Simulation summary

PBEsol predicts that NbW₂Mo (space group Pmmm) (remark: without LO-TO splitting) has a highest Γ-point phonon frequency of 274 cm-1.
PET-OMAD-S+D3(BJ) (machine-learned potential) predicts that WMoS₄ (space group Pm) (+0.5% biaxial strain in the (001) plane) has a strain energy per atom of 0.792 meV/atom and a mean in-plane stress σ∥ (positive = tensile) of 1.535 GPa.
PET-MAD-S 1.6 (machine-learned potential) gives cubic perovskite BaMoO3 (space group Pm-3m) (at 4 GPa) a minimum optical phonon frequency ω_min at the Γ point (imaginary modes negative) of 152.4 cm-1.
revTPSS gives ZrTiN₂ (space group P4/mmm) (remark: doubtful: it includes the strain energy of another functional's geometry) a formation energy per atom of -1.77 eV per atom.
LDA gives B2 SiCo (remark: doubtful) a mean Fermi speed of 2.460 10⁵ m/s.
PET-OMat-S (machine-learned potential) gives RuV₃O₈ (space group Cmmm) (remark: doubtful: it relaxed to a cell whose proportions differ from the given one's by over 8%) a minimum optical phonon frequency ω_min at the Γ point (imaginary modes negative) of 169.5 cm-1.
PBEsol gives GaP (space group R-3m) a K0 of 78 GPa. As measured, GaP (zincblende, F-43m) has a bulk modulus of 88 GPa.
LDA gives KSc₂AgO₄ (space group C2/m) (+3% uniaxial strain along [100]) a computed direct band gap of 2.815 eV.
AM05 predicts that Ge₃S₂Se (space group P3̄m1) (remark: without LO-TO splitting) has a highest Γ-point phonon frequency of 252 cm-1.
PW91 gives RuNiSi2 (space group P4/mmm) a density of electronic states g(E) within roughly 0.2 eV on either side of the Fermi level of 0.341 states/eV per atom and a mean Fermi speed of 4.798 10⁵ m/s.
HSE06@PBE gives ZrSnS₄ (space group P3̄m1) a computed Eg of 1.71 eV.
PBEsol gives β-cristobalite silicon dioxide (space group Fd3̄m) (+0.5% biaxial strain in the (111) plane) a lattice constant a of 7.446 angstrom, a density of 1.934 g/cm^3, a mean nearest-neighbour (NN) spacing of 1.611 angstrom, a shortest Si nearest-neighbour distance of 1.609 angstrom, a longest Si bond length in the first coordination shell of 1.613 angstrom and a strain component in the direction normal to (111) of -0.368 %. As measured, unstrained SiO2 (beta cristobalite, Fd-3m) has a = 7.16 Å. As measured, unstrained SiO2 (β-cristobalite, Fd-3m) has a density of 2.2 g/cm³ (high-temperature form).
LDA predicts that HfSnS₄ (space group P3̄m1) (at 0.5 GPa) has a computed direct band gap of 1.425 eV.
PBE predicts that Ba₂Mn₂OSe₂F₂ (space group I4/mmm) (no spin) has a computed Eg of 0.00 eV.
PBE predicts that PtPd₂Ni₃Si₃ (space group Amm2) (+1.6% biaxial strain in the (010) plane) has a density of electronic states g(E) within roughly 0.2 eV on either side of the Fermi level of 0.259 states/eV per atom, a strain energy per atom of 4.067 meV/atom and a mean in-plane stress σ∥ (positive = tensile) of 3.147 GPa.
PBE gives LaScAl₂O₆ (space group P2₁/c) (on the lattice of LuScAl2O6) a mean nearest-neighbour (NN) spacing of 1.859 angstrom and an average La-site bond length (4 nearest neighbors) of 2.342 angstrom.